When P₂W (Cmc2₁, #36) (biaxial ε∥ = -0.5%, (100) plane) is calculated with DFT (PBE), the longest P bond length in the first coordination shell is 2.162 angstrom and the strain component in the direction normal to (100) is 0.321 %.
We ran DFT (PBE) on LiPS₃ (C2/m, #12) (uniaxial [010] strain of +1%) and found that its longest P bond length in the first coordination shell is 2.157 angstrom and its avg. transverse strain εT is -0.283 %.
When InGaAlP3 (Cm) (+0.8% biaxial strain in the (100) plane) is calculated with DFT (r2SCAN), the longest P bond length in the first coordination shell is 2.562 angstrom and the strain component in the direction normal to (100) is -0.461 %.
When AsNb₄P₃ (C2, #5) (biaxial ε∥ = +0.75%, (010) plane) is calculated with DFT (PBEsol), the longest P bond length in the first coordination shell is 2.565 angstrom and the strain component in the direction normal to (010) is -0.682 %.
We ran DFT (PBEsol) on GeSi2P4 (P21/m) (-1.2% biaxial strain in the (100) plane) and found that its longest P bond length in the first coordination shell is 2.356 angstrom and its strain component in the direction normal to (100) is 1.386 %.
When In2Al2As2SbP (Pm) (-1% biaxial strain in the (100) plane) is calculated with DFT (PBE), the longest P bond length in the first coordination shell is 2.628 angstrom and the strain component in the direction normal to (100) is 0.993 %.
We ran DFT (r2SCAN) on AsIn₈P₇ (Cm, #8) (biaxial ε∥ = -2%, (010) plane) and found that its longest P bond length in the first coordination shell is 2.555 angstrom and its strain component in the direction normal to (010) is 1.480 %.
We ran DFT-LDA on In2PSb (Cm) (-1.5% biaxial strain in the (001) plane) and found that its longest P bond length in the first coordination shell is 2.756 angstrom and its strain component in the direction normal to (001) is 1.669 %.
We ran DFT-LDA on AsNb₂P (Imm2, #44) and found that its longest P bond length in the first coordination shell is 2.532 angstrom.
We ran DFT (PBEsol) on Al₅AsIn₂P₂Sb₄ (Cm, #8) (uniaxial [100] strain of -0.5%) and found that its longest P bond length in the first coordination shell is 2.583 angstrom and its avg. transverse strain εT is 0.164 %.
When NaCrP2S7 (C2) (+2.4% biaxial strain in the (001) plane) is calculated with DFT (PBE), the longest P bond length in the first coordination shell is 2.152 angstrom and the strain component in the direction normal to (001) is -1.345 %.
When AsIn₃NP (Cm, #8) (uniaxial [001] strain of +1.6%) is calculated with DFT (PBE), the longest P bond length in the first coordination shell is 2.588 angstrom and the avg. transverse strain εT is -0.570 %.